First-principles data

r2SCAN gives CmHfTa3C5 (P21/m) an E_form of -0.7 eV per atom.
r2SCAN+rVV10 predicts that NiPtTaTe₂ (No. 62) has a computed band gap of 0.0 eV.
r2SCAN predicts that BiCuF₆ (No. 12) has a maximum local moment m_max of 1.19 μB, a magnetisation μ_0M of 0.00 T and an energy by which FM order is favored over the best competing order of -25 meV per magnetic atom.
HSE06 gives RbSbCl₂F₂ (No. 13) a computed band gap of 4.6 eV.